Task: estimate the GGA-PBE result for an isolated sheet of C1 Ge1.
Answer: valence band maximum below the vacuum level 4.46 eV

Task: estimate the r²SCAN result for Na3AgGe2S6 (P1).
Answer: CBM effective mass 0.38 m_0

Q: What does LDA give for ordered MgSn0.5Si0.5N2 (I-4, tetragonal) (remark: doubtful: it includes the strain energy of another functional's geometry)?
A: The E_form is -1.02 eV per atom.

Task: estimate the LDA result for the (100) facet of Al4 Li9 (P-1, triclinic) (8.7 Å thin film).
Answer: computed E_g 0.00 eV

Task: estimate the HSE result for B2 P1 Sb1 (P-4m2, tetragonal).
Answer: computed E_g 1.29 eV

Task: estimate the vdW-DF2 result for the (10-11) facet of ilmenite-type LiNbO3 (13.0 Å thin film) (remark: doubtful: it includes the strain energy of another functional's geometry).
Answer: surface energy γ 0.89 J/m^2

Q: What does GGA-PBEsol give for Au2BrCl (I41md)?
A: The average electronic part of the relative permittivity is 5.729 and the directionally averaged long-wavelength refractive index is 2.393.

Task: estimate the PBE+D3(BJ) result for an isolated sheet of Pt1 Se2 Te2 V1 (Cm, monoclinic) (layer count 2).
Answer: avg. NN distance r_NN 2.518 Å, z_max − z_min of the atomic positions 9.289 Å and average spacing between neighboring layers 5.893 Å

Task: estimate the GGA-PBEsol result for the (11-20) surface of PdNiBi2 (P-3m1) (6.3 Å film).
Answer: work function φ 4.46 eV

Q: What does LDA give for an isolated sheet of Hf1 S8 Sn3?
A: The E_vac − E_CBM is 6.13 eV.

Q: What does HSE06@PBE give for an isolated sheet of As1 O4 Sb1 (P21/m, monoclinic) (thickness 1 layer)?
A: The computed direct band gap is 5.149 eV.

Q: What does r²SCAN give for the (11-20) facet of O3-NaCoO2 (R-3m, rhombohedral) (7.2 Å thin film)?
A: The valence band maximum below the vacuum level is 3.62 eV.